crystal & space group & theory & calculated energy band gap [eV] \\
\hline
tin lead silicide Sn$_{2}$PbSi & No. 187 & HSE06 & 0.00 \\
Sr4AsBiO & I4mm & HSEsol & 1.65 \\